DFT results

compound & system & theory & remark & integrated IR absorption intensity per cell, polarised along the surface normal [km/mol] \\
\hline
hydroxyl-terminated monoclinic HfO$_2$(-111) with 2.3 terminal and 2.3 bridged OH per nm² plus 2.3 coadsorbed H$_2$O per nm² & band of the bend of OH bonded to Hf (3 modes per cell), simulation cell of 1.3 nm² & rev-vdW-DF2 & not checked against measurements & 20 \\